Simulation summary

When the reaction Mo((CH3)3CN)2(N(CH3)2)2* + H* → Mo((CH3)3CN)2(N(CH3)2)* + HN(CH3)2* on Mo(110) precovered with 9.1 H per nm² (1.75 nm² cell) is calculated with harmonic transition-state theory on RPBE//rev-vdW-DF2 (remark: the barrier may be too low, as DFT didn't follow the whole path; DFT didn't follow the whole path; may be too fast, as any rise to the separated fragments isn't counted), the log10 of the forward rate constant in s⁻¹ (200 °C, per site at unit coverages) is 0.0, the log10 of the forward rate constant in s⁻¹ (300 °C, per site at unit coverages) is 2.4 and the log10 of the forward rate constant in s⁻¹ (400 °C, per site at unit coverages) is 4.1.

When Al segregated at the Σ9 (114)[1-10] symmetric tilt grain boundary in fcc Ir (areal solute density 1/1.25 nm⁻²) is calculated with RPBE (remark: only its sign in r2SCAN was checked against measurements; the parted cell's thin grains changed as it relaxed), the Rice-Wang change in the work of separation per solute atom (negative if embrittling) (solute at its most stable site on either fracture surface) is -0.39 eV.

When the gas-phase dissociation SnMe(OH)⁻ → SnMe + OH⁻ is calculated with ωB97M-V//ωB97X-D3(BJ) (remark: not checked against measurements), the dissociation energy at 0 K is 2.80 eV.

We ran a mean-field microkinetic model on optB88-vdW//rev-vdW-DF2 (worse than guessing on published processes) on thermal ALD of ruthenium films on the (10-15) surface of ruthenium by successive exposures to [Ru(η4-C4H6)(η6-C6H5Et)], O<sub>3</sub> and H<sub>2</sub> (doses: 10 Pa for 2 s then 100 Pa for 10 s then 100 Pa for 10 s, with 5 s purges, PhEt: ethylbenzene) (remark: this model missed its lab check; every site acts as a step edge in the model; the precursor already loosens a ligand as it lands; the model has no sink for the precursor's carbon, so any that stays limits growth; near this end, growth that counts as self-limited may still rise with the dose) and found that its lowest temperature of the ALD window (scanned from 50 to 400 °C) is 100 °C.

We ran DFT (LDA) on (Zn, Si)-codoped w-GaN with Zn on 8.33% and Si on 8.33% of cation sites (zero stress, single Ga<sub>40</sub>Zn<sub>4</sub>Si<sub>4</sub>N<sub>48</sub> SQS, homogeneous polarization switching via the nonpolar h-BN-like phase) (remark: not checked against measurements) and found that its switching barrier is 449.9 meV per formula unit, its energy of the reversed state relative to the start, with the dopants left in place is 0.6 meV per formula unit and its spontaneous polarization (half the charge switched along c) is 138.1 μC/cm².

When δ-Ni<sub>2</sub>Si ((001)-oriented single crystal, current direction [010], completely diffuse boundary scattering at the surfaces) is calculated with r²SCAN + a Boltzmann size-effect model (remark: not checked against measurements; its bulk resistivity comes from a calculation that missed its lab check), the thin-film resistivity at 295 K (5 nm thick) is 25.0 μΩ cm, the thin-film resistivity at 295 K (10 nm thick) is 20.9 μΩ cm and the thin-film resistivity at 295 K (20 nm thick) is 18.7 μΩ cm.

When fcc Rh Σ3 (11 11 -1)/(115) [1-10] asymmetric tilt grain boundary is calculated with DFT (r2SCAN) (remark: not checked against measurements; the cut leaves faces that lie above the crystal's plain ones), the work of separation is 4.63 J/m².

When ZrO<sub>2</sub> in the polar orthorhombic Pca2_1 structure with Ga replacing 6.25% and Sc replacing 6.25% of the cations, charge-balanced by vacancies on 3.12% of the O sites (unstressed, one Zr<sub>28</sub>Ga<sub>2</sub>Sc<sub>2</sub>O<sub>62</sub> special quasi-random structure, single-domain, long axis labelled 1, positive 3 along the polarization relative to the fluorite parent phase) is calculated with DFT (r2SCAN) (remark: not checked against measurements; the polar phase is strongly distorted; functionals disagree widely), the piezoelectric constant d33,f of a clamped film (along c) is -2.41 pm/V.

We ran B2GP-PLYP-D3(BJ)//ωB97X-D3(BJ) on the gas-phase ion-pair formation e⁻ + BHEt2 → BHEt⁺ + C2H5⁻ + e⁻ (remark: not checked against measurements) and found that its thermochemical threshold energy at 0 K is 11.33 eV.

We ran r²SCAN-D4//ωB97X-D3(BJ) on gas-phase CO⁺ formation via e⁻ + RuF(CO)<sub>4</sub> → RuF(CO)<sub>3</sub> + CO⁺ + 2e⁻ (remark: not checked against measurements) and found that its thermochemical threshold energy at 0 K is 15.06 eV.

When an amorphous HfO<sub>2</sub> surface with a starting OH density of 6.7 nm⁻², of which 3.3 nm⁻² has been replaced by chlorine (A = 1.20 nm² per surface cell) is calculated with r²SCAN+rVV10 (remark: a rebuilt layer, which a real surface needn't reach; one patch of a glass that a learned potential made), the number of broken back bonds in the cell is 1.

When the dissociative attachment process e + TiHCl<sub>2</sub> → H⁻ + TiCl<sub>2</sub> in the gas phase is calculated with ωB97M-V//ωB97X-D3(BJ) (remark: not checked against measurements), the thermochemical threshold energy at 0 K is 1.65 eV.

When Mg on Cd's site at the I2 stacking fault on (0001) in CdS in P63mc (charge 0) is calculated with PBEsol on r²SCAN geometries (remark: not checked against measurements), the segregation energy (on the site nearest the fault plane, negative if bound) is 0.008 eV and the segregation energy (on the lowest site near the fault, negative if bound) is 0.002 eV.

When hexane adsorbed on α-cristobalite SiO2(101) with 4.9 single silanols per nm² (associative (non-dissociative) adsorption at 0.61 nm⁻²) is calculated with r²SCAN+rVV10, the deformation energy of the surface is 0.02 eV, the deformation energy of the adsorbate is 0.04 eV, the interaction energy of the deformed adsorbate and surface is -0.56 eV and the nonlocal dispersion term of the adsorption energy is -0.37 eV.

We ran r²SCAN+rVV10 on AgNbO<sub>3</sub> (ilmenite type) (fully relaxed) (remark: not checked against measurements; the ilmenite-type cell's phonons weren't tested) and found that its energy relative to the perovskite phase is 49.6 meV per formula unit.

When InSe (monolayer, freestanding) with CO in place of one selenium atom is calculated with r²SCAN+rVV10 (remark: the same atoms are lower as another defect; such values missed their lab check), the transition level above valence band (-1/-2) is 2.52 eV, the transition level below conduction band (-1/-2) is -0.45 eV and the transition level relative to the vacuum level (-1/-2) is -3.75 eV.